bcc Mo(110) / Si-terminated fluorite CoSi2(111) junction, listed from the bottom up, matched at 12:7 surface cells, strained by up to 1.7%, each crystal's close-packed rows turned from the last one's by 24° by PBEsol + Landauer transport (remark: the same calculation in r2SCAN missed its lab check on sharp joins of pure metals; an idealized interface) => specific resistance 1.71 fΩ m², electron reflection coefficient R (mean), bottom Mo side incidence 69.1 %, mean electron reflection probability for incidence from the upper CoSi$_{2}$ 55.8 %, Landauer G/A 0.3648 ×10¹⁵ S/m²
D023 Al3Zr(114) / 7.7 Cl atoms per nm² / D023 Al3Zr(114) junction, listed from the bottom up, close-packed rows parallel, the two leads twinned by LAK + Landauer transport (remark: the same calculation in r2SCAN missed its lab check on sharp joins of pure metals; an idealized interface; a lower structure may exist) => specific resistance 8.30 fΩ m², mean electron reflection probability 75.9 %, Landauer G/A 0.09148 ×10¹⁵ S/m²
Σ17 (410)[001] symmetric tilt grain boundary in rock-salt HfN by PBEsol + Landauer transport (remark: the same calculation in r2SCAN missed its lab check on pure metals' clean boundaries) => specific resistance 1.50 fΩ m², mean electron reflection probability 62.1 %, Landauer G/A 0.4140 ×10¹⁵ S/m²
the Σ33 (118)[1-10] symmetric tilt grain boundary in fcc Cu by r2SCAN + Landauer transport (remark: this method missed its lab check; may include another fault beside the boundary; a lower structure may exist; may depend on the cell's size) => specific resistance 0.109 fΩ m², mean electron reflection probability 10.9 %, Landauer G/A 0.9998 ×10¹⁵ S/m²